First-principles data

MoPtTe4 (P2/m) by r²SCAN → density of states within about 0.2 eV of the Fermi energy 0.609 states/eV per atom
GeSiCSn (Pmm2), P = 4 GPa by PET-MAD-S 1.6 (machine-learned potential) → volume 17 Å^3/atom
face-centered cubic palladium by rev-vdW-DF2 → bulk modulus B0 182 GPa; vs experiment: bulk modulus = 189 GPa (fcc, 293 K, adiabatic)
MgPd6Au (P4/mmm) by PET-OMAD-S (machine-learned potential) (remark: without LO-TO splitting) → highest phonon wavenumber at q = 0 (without LO–TO splitting) 264 cm-1